GaN(10-10), with one NH2 on each top Ga and one H on each top N, after replacing 6.1 NH2 per nm² by Cl, 0.99 nm² cell | HSE06//r2SCAN+rVV10 | shift of the vacuum level from the unmodified surface (against the potential deep in the slab) 2.38 eV
α-quartz silica (P3₂21, No. 154), nearest-neighbor C_Si–Kᵢ pair, charge 0, spin 1/2, about C1 symmetry, nucleus: C with 3 O at 1.31 to 1.38 Å and 1 K at 3.04 Å, part of the defect and with the most spin | DD-PBE0 on HSE06 geometries | isotropic ¹³C hyperfine coupling a 501 MHz | axial ¹³C hyperfine coupling b (A∥ = a + 2b) 72.2 MHz | net spin on the atom (in its Voronoi cell) 0.687 electrons